Calculated properties

Crystal, Symmetry, Method, Formation energy [eV/atom], expt.
Tl₂Ba₂Pb₂Mg₃Ge₄S₁₆, I4̄2d, HSE06, -0.99, -
thulium tantalum boride TmTa₄B₁₀, Cmmm, r²SCAN, -0.74, -
Pb2Bi7Se, R3m, r²SCAN+rVV10, -0.06, -
thulium zirconium telluride TmZr₂Te₃, P6̄2m, r²SCAN+rVV10, -1.16, -
vanadium sulfide VS, Cmcm, r²SCAN+rVV10, -1.27, "VS (B8, P63/mmc): formation enthalpy = -188 kJ/mol (298 K)"
RhGa8, C2/m, r²SCAN, -0.14, -
Sb₂Te₃, R3̄m, HSE06+D3, -0.13, "formation enthalpy = -56.5 kJ/mol (rhombohedral, 298 K)"
PdO2, Pnma, rev-vdW-DF2, -0.48, -
CdIn₂SiP₄, I4̄2m, r²SCAN, -0.33, -
iron rhodium oxide FeRh₁₅O₂₄, P1, r²SCAN+U, -1.02, -
lithium niobium nitride Li₃Nb₂N₄, R3̄m, r²SCAN, -1.02, -
Si₂Te₃, P1, HSE06, -0.15, Si2Te3 (P-31c): formation enthalpy = -18.3 kcal/mol (mass spectrometry of vapour)
HfOBr₂, Imm2, r²SCAN, -2.27, -
tantalum silicide TaSi₂, I4/mmm, r²SCAN, -0.38, "TaSi2 (P6222): formation enthalpy = -27.9 kcal/mol, or -0.403 eV/atom (298 K)"
BeGaAsTe, Pmn2₁, r²SCAN+rVV10, -0.44, -
CaAlO(BO₃), C2/c, r²SCAN, -3.14, -
Mg3Sb2, P-3m1, r²SCAN+rVV10, -0.49, "formation enthalpy = -71.74 kcal/mol (α, 298 K)"
titanium tin oxide Ti₃Sn₁₁O₇, P1, r²SCAN, -1.49, -
cadmium beryllium telluride CdBeTe₂, I4̄2d, r²SCAN+rVV10, -0.47, -
rubidium zinc phosphide RbZnP, Cmce, r²SCAN+rVV10, -0.53, -
barium molybdenum oxide Ba₂MoO₄, Immm, r²SCAN+U, -2.72, -
InSi₂P, Pnnm, r²SCAN+rVV10, -0.12, -
Ag₂BeSiTe₄, I4̄, r²SCAN+rVV10, -0.17, -
Re3TcRu2B9, P3m1, r²SCAN, -0.41, -
InTa(CN₂)F₄, I4̄m2, HSE06, -1.83, -
In₂Sn intermetallic, P3̄m1, r²SCAN, 0.08, -
hafnium vanadium nitride HfVN₃, C2/c, r²SCAN, -1.32, -
ordered In₀.₂₅Ga₀.₇₅S, P6₃/mmc, r²SCAN+rVV10, -0.73, -
cesium indium antimonide CsInSb₄, C2, r²SCAN, -0.32, -
ordered MgTe₀.₅S₀.₅, P6₃/mmc, r²SCAN+rVV10, -1.26, -
Cs₅CuNi₂Al₂O₁₀, P1, r²SCAN+U, -1.83, -
CaTiTaVCo₂RuSb₄, R3m, PBEsol, -0.51, -